First-principles data

Crystal & Symmetry & Functional & Calculated band gap [eV] \\
\hline
Au$_3$YF$_6$ & #162 & HSE & 2.2 \\
Rb2PdCl4 & P4/mmm & HSE & 3.2 \\